4H-SiC [P6₃mc, no. 186], Mg_{Si}-Si_{C}, 4H polytype, charge -1, spin 1/2, on the quasi-cubic site of C and the quasi-cubic site of Si, about C3v symmetry, nucleus: C with 3 Si at 1.81 to 1.84 Å and 1 Mg at 2.03 Å, 3.17 Å from the atom with the most spin, mean of 3 alike / DD-PBE0 on HSE06 geometries / ¹³C isotropic hyperfine parameter a_iso 22.9 MHz / dipolar ¹³C hyperfine coupling constant T (A∥ = a_iso + 2T) 6.22 MHz / Voronoi spin population of the atom 0.064 electrons
diamond (C), Ag_{C} center, charge -1, spin 1, about C3v symmetry, nucleus: C with 4 C at 1.47 to 1.56 Å, 2.64 Å from the atom with the most spin, mean of 3 alike / HSE06 / ¹³C isotropic hyperfine parameter a_iso -8.83 MHz / dipolar ¹³C hyperfine coupling constant T (A∥ = a_iso + 2T) 0.39 MHz / Voronoi spin population of the atom -0.007 electrons / l = 0 projected spin population in the atom's PAW sphere -0.003 electrons / integrated p spin density inside the atomic PAW sphere -0.011 electrons